DFT results

| Compound | System | Functional | Result |
|---|---|---|---|
| hydroxyl-terminated hexagonal La2O3(0001) with a surface OH density of 10.0 nm⁻² | reaction O-H* + O-Zr(NMe2)3* → (O)2Zr(NMe2)2* + HNMe2 (later ligand exchange; following O-H* + Zr(NMe2)4 → O-Zr(NMe2)3* + HNMe2; the grafted Zr is bonded to one O and two OH of the surface), surface cell area 1.20 nm² | r2SCAN+rVV10 | TS distance between the H and N atoms that become bonded 1.40 Å; transition-state interatomic distance of the O–H bond broken in the reaction 1.14 Å; transition-state interatomic distance of the Zr–N bond broken in the reaction 2.43 Å; lower bound on the imaginary frequency of the transition state 622 cm-1 |
| (0001) surface of β-Si3N4 covered with NH2 (6.0 nm⁻²) and NH (6.0 nm⁻²) | reaction N-Zr(NEtMe)3* + NH3 + NH3 → N-Zr(NH2)(NEtMe)2* + HNEtMe + NH3 (co-reactant's ligand exchange; following N-H* + Zr(NEtMe)4 → N-Zr(NEtMe)3* + HNEtMe; the grafted Zr is bonded to one NH and one NH2 of the surface), 1.50 nm² surface cell | r2SCAN+rVV10 | H-N distance at the transition state (a bond that the reaction forms, shorter of two) 1.17 Å; H-N distance at the transition state (a bond that the reaction forms, longer of two) 1.42 Å; saddle-point distance R(Zr···N) of the bond formed in the reaction 2.39 Å; transition-state N-H bond length, shorter of the two bonds broken 1.20 Å; interatomic N-H distance at the TS for the longer of two bonds that break 1.48 Å; saddle-point distance R(Zr···N) of the bond broken in the reaction 2.29 Å |
| θ-TaN(0001) terminated by a full layer of NH at the sites of the next N layer | reaction N-Ta(NtBu)(NEt2)2* + H → N-Ta(NtBu)(NEt2)* + HNEt2 (ligand's removal by a hydrogen atom; following N-H* + Ta(NtBu)(NEt2)3 → N-Ta(NtBu)(NEt2)2* + HNEt2; the grafted Ta is bonded to one N of the surface), surface cell area 0.89 nm² | r2SCAN+rVV10 | TS distance between the H and N atoms that become bonded 1.44 Å; transition-state interatomic distance of the Ta–N bond broken in the reaction 2.18 Å; lower bound on the imaginary frequency of the transition state 1199 cm-1 |
| hydroxylated monoclinic-phase ZrO2(-111) at 4.5 bridging OH per nm² | reaction O-H* + Sn(NMe2)4 → O-Sn(NMe2)3* + HNMe2 (first ligand exchange), 1.33 nm² surface cell | r2SCAN+rVV10 | saddle-point distance R(H···N) of the bond formed in the reaction 1.32 Å; saddle-point distance R(Sn···O) of the bond formed in the reaction 2.16 Å; saddle-point distance R(O···H) of the bond broken in the reaction 1.20 Å; saddle-point distance R(Sn···N) of the bond broken in the reaction 2.20 Å; lower bound on the imaginary frequency of the transition state 685 cm-1 |
| α-cristobalite SiO2(101) with 4.9 single silanols per nm² | reaction O-H* + Co(iPr-amd)2 → O-Co(iPr-amd)* + HiPr-amd (first ligand exchange; iPr-amd = N,N'-diisopropylacetamidinato), 1.63 nm² cell | r2SCAN+rVV10 | TS distance between the H and N atoms that become bonded 1.70 Å; TS distance between the Co and O atoms that become bonded 2.71 Å; transition-state interatomic distance of the O–H bond broken in the reaction 1.00 Å; TS bond length of the shorter of the two Co–N bonds that are cleaved 1.95 Å; R(Co-N) in the transition-state geometry, longer of the two bonds broken 2.29 Å; lower bound on the imaginary frequency of the transition state 66 cm-1 |